{"formula": "Hf1 O2", "sg": "Pca21", "case": "nearest-neighbor C_O–H_i pair, defect charge 0, S = 1/2, O position (3 × Hf, d_avg = 2.10 Å), ~C1 point symmetry", "xc": "HSE06", "remark": "this charge is never the stable one; the electron may be partly the host's own", "net spin on all the C atoms [electrons]": 0.66, "net spin on all the H atoms [electrons]": 0.06, "net spin on all the Hf atoms [electrons]": 0.11, "net spin on all the O atoms [electrons]": 0.17}
{"formula": "3C-SiC", "sg": "F-43m", "case": "nearest-neighbor P_Si–V_C pair, 3C host, spin-1/2 center in the +2 charge state, symmetry close to C_3v", "xc": "PBEsol on HSE06 geometries", "net spin on all the C atoms [electrons]": 0.36, "net spin on all the P atoms [electrons]": 0.30, "net spin on all the Si atoms [electrons]": 0.34}
{"formula": "C", "sg": "Fd-3m", "case": "Hg_C, charge state 0, spin S = 1, roughly C2v local symmetry", "xc": "r²SCAN on HSE06 geometries", "net spin on all the C atoms [electrons]": 1.73, "net spin on all the Hg atoms [electrons]": 0.27}
{"formula": "monoclinic ZrO2", "sg": "P21/c", "case": "C on O's site next to F on O's site, charge 0, spin 1/2, on the O site with 4 Zr at a mean 2.21 Å and the O site with 3 Zr at a mean 2.09 Å, about C1 symmetry", "xc": "r²SCAN on HSE06 geometries", "remark": "this charge is never the stable one", "net spin on all the C atoms [electrons]": 0.67, "net spin on all the F atoms [electrons]": 0.00, "net spin on all the O atoms [electrons]": 0.19, "net spin on all the Zr atoms [electrons]": 0.14}